Formula  Space group  System  Method  Remark  Result
non-crystalline InGaZnO₄  -  O atom (neighbours In at 2.05 Å (which has 5 O), In at 2.10 Å (5 O), In at 2.15 Å (5 O)), defect-free, quenched sample 4, 1 eV broadening, energy scale calibrated to ZnO's measured peak  r2SCAN with a full core hole  such values missed their lab check; a learned potential made the glass  location of the 5th of 5 maxima in the O K-edge absorption cross-section 543.8 eV
reaction AlCpI2* → AlCpI* + I* on Al/Ir-terminated IrAl(110)  -  -  harmonic transition-state theory on rev-vdW-DF2  this method missed its lab check on barriers; an adsorbate's ring lies on the surface, and has nearly left its metal; no saddle was found on the path  log10(kf/s⁻¹) at 200 °C 10.6; log10(kf/s⁻¹) at 300 °C 11.2; log10(kf/s⁻¹) at 400 °C 11.6; lg(k_rev/s⁻¹) at 300 °C, site-normalised, unit coverages 7.3
hydroxylated α-Al₂O₃(0001) surface with 15.3 bridging OH groups per nm²  -  band of the antisymmetric C-H stretch of CH3 bonded to Si (6 modes per cell) at the reacting site before the step O-SiMe3* + TiCl4 → O-TiCl3* + SiMe3Cl (earlier: SiMe3(NMe2) binds at O-H and loses NMe2 as HNMe2), 1.4 nm² cell  r2SCAN+rVV10  such values missed their lab check in r2SCAN+rVV10  intensity-weighted band centre (harmonic) 3082 cm⁻¹; Morse-corrected vibrational frequency 2953 cm⁻¹; harmonic frequency with H replaced by D 2279 cm⁻¹
Sb on Bi's site in free-standing monolayer BiOCl  -  -  HSE06  such values missed their lab check  (2+/0) level relative to the valence band maximum 1.12 eV; (2+/0) level's depth below the conduction band minimum 2.65 eV; ε(+2/0) − E_vac -7.06 eV
amorphous Ga-Zn mixed oxide with a molar Ga-to-Zn ratio of 2:1  -  O atom (bonded to 3 Ga; 3.48 Å from the defect) at an O vacancy with two H 3.4 and 5.8 Å away (charge +2; as one H on metal and a hydroxyl; the missing O was bonded to 2 Ga and 1 Zn; the metals nearest to the vacant site are Ga at 1.7 Å, Ga at 2.0 Å, Zn at 2.2 Å, Ga at 3.3 Å and Zn at 3.4 Å)  LAK on r2SCAN geometries  such values missed their lab check; a learned potential made the glass; includes a lasting rearrangement of the glass  ¹⁷O quadrupolar coupling constant C_Q 4.70 MHz
amorphous In-Ga mixed oxide with a molar In-to-Ga ratio of 3:1  -  In atom (neighbours O at 2.07, 2.11, 2.12 and 2.14 Å; H at 1.88 Å; nearest metal Ga at 3.04 Å; 1.88 Å from the defect) at an O vacancy holding one H (charge +1; as H on metal; the missing O was bonded to 4 In; nearest metals In at 2.0 Å, In at 2.2 Å, In at 2.4 Å, In at 2.6 Å and In at 3.3 Å)  r2SCAN ΔSCF  not checked against measurements; a learned potential made the glass; without the cell's charged background, about 0.2 eV higher per unit of positive charge  In 3d core-level shift (CLS) from the mean In binding energy in the pristine film 0.08 eV
orthorhombic-phase (100) Hf₀.₅Zr₀.₅O₂ on top of a-Al₂O₃  -  O atom (bonded to 1 Al at 1.77 Å, 1 Hf at 2.10 Å and 1 Zr at 2.10 Å; 4.8 Å from the defect's centre; 0.1 Å into the orthorhombic Hf0.5Zr0.5O2 from the interface) at interstitial O (charge -2; 3.4 Å into the amorphous Al2O3 from the interface) in a stack  r2SCAN ΔSCF on HSE06 geometries  atoms' shifts narrowly missed their lab check; one small model of the interface; the alloy is an ordered stand-in; includes a wider rearrangement of the stack; a lower structure may be missing  change in the same atom's O 1s binding energy on introducing the defect -0.34 eV
PtSi  Pnma  MnP-type structure, axes b < a < c, in tension along [001], other stresses relaxed  r2SCAN  in r2SCAN the structure is unstable, or nearly so, even before it's strained  elastic strain energy per atom under a tensile strain of 12.5% 116.0 meV/atom; elastic strain energy per atom under a tensile strain of 13.1% 124.9 meV/atom
reaction Si2Cl6* → 2 SiCl3* on Si-terminated tetragonal MoSi2(112) precovered with 3.2 N(CH3)2 per nm²  -  1.24 nm² cell  rev-vdW-DF2  this method missed its lab check on clean surfaces' barriers; DFT didn't follow the whole path; further bonds break past the saddle  activation energy from the adsorbed reactant 1.67 eV; transition-state energy relative to the gas-phase reactant 1.09 eV
a 4-atom Zn cluster on bare β-Si3N4(0001)  -  lowest form found, unreacted with the surface  PBEsol  the same calculation in r2SCAN+rVV10 missed its lab check; the surface is metastable, as it has a lower form  formation energy per metal atom (reference: bulk metal) -0.33 eV; Eb/n relative to isolated gas-phase atoms (positive = bound) 1.91 eV; splitting energy into 2-atom + 2-atom adsorbed clusters 1.24 eV
rupture of the Si–N linkage upon OH⁻ attack on Si(NH₂)₂(OH)–NHSiH₃ (a molecular model of silicon nitride) in aqueous media  -  6 further explicit waters, etchant at 1 mol/L, associative path  B3LYP-D4/C-PCM  this method missed its lab check; ωB97M-V's Si-N barriers are far below those from measured etch rates  ΔG at 25 °C from the lower to the upper of the two points defining the ωB97M-V barrier 64.5 kJ mol⁻¹
gaseous Ti(NHtBu)(OMe)3  -  name: (tert-butylamido)trimethoxotitanium  binary-encounter-Bethe (BEB) theory on Hartree-Fock orbitals with an ωB97M-V threshold  not checked against measurements  Maxwellian-averaged ionization rate coefficient at an electron temperature of 2 eV 5.4e-16 m³/s; Maxwellian-averaged ionization rate coefficient at an electron temperature of 3 eV 4.3e-15 m³/s; Maxwellian-averaged ionization rate coefficient at an electron temperature of 5 eV 3e-14 m³/s; Maxwellian-averaged ionization rate coefficient at an electron temperature of 10 eV 1.7e-13 m³/s
silicon-I  -  Ga–Mn complex (Ga_{Si}–Mnᵢ), charge +1, spin 5/2, about C3v symmetry, nucleus: Ga with 4 Si at 2.33 to 2.49 Å and 1 Mn at 2.47 Å, part of the defect, 2.47 Å from the atom with the most spin  r2SCAN on HSE06 geometries  the isotropic part lacks core polarization; in a test radical the isotropic part was over 25% off the all-electron value  ⁶⁹Ga isotropic hyperfine coupling -13.4 MHz; ⁶⁹Ga anisotropic hyperfine parameter b (A∥ = a + 2b) -3.59 MHz
platinum segregated at the Mo(110)∥TiN(001) coincidence interface  -  one solute atom per 0.84 nm², matched at 12:10 surface cells, rotated by 26.2°, TiN strained by -1.9% and -4.1%  RPBE  not checked against measurements; an idealized interface, with no sites tried inside the TiN  impurity segregation energy from substitutional solution in bulk molybdenum, energetically most favourable site (negative if bound) -1.14 eV
cobalt monosilicide  P2₁3, cubic  freestanding 0.62-nm-thick (110)-oriented thin film, 12 atomic layers, both faces Si-terminated and cut 0.58 Å above the next Co/Si layer, with 3.7 F atoms/nm² adsorbed in an ordered layer on the top face, 300 K, current along [1-10]  PBEsol on rescaled r2SCAN geometries  not checked against measurements; functionals differ widely on its moments  conductance per unit width in the ballistic limit (Fermi energy shifted by -0.2 eV) 1.27 G₀/nm; conductance per unit width in the ballistic limit (Fermi energy shifted by -0.1 eV) 2.34 G₀/nm; conductance per unit width in the ballistic limit (Fermi energy shifted by +0.1 eV) 3.46 G₀/nm; conductance per unit width in the ballistic limit (Fermi energy shifted by +0.2 eV) 3.11 G₀/nm
β-Ga2O3  C2/m  Tc on Ga's site, charge +1, spin 3/2, on the Ga site with 6 O at a mean 2.00 Å, about Cs symmetry, nucleus: Ga with 6 O at 1.91 to 2.13 Å, 3.14 Å from the atom with the most spin, mean of 2 alike  PBEsol on HSE06 geometries  -  ⁶⁹Ga quadrupole coupling constant 11.1 MHz; integrated spin magnetization in the atom's Voronoi volume 0.008 electrons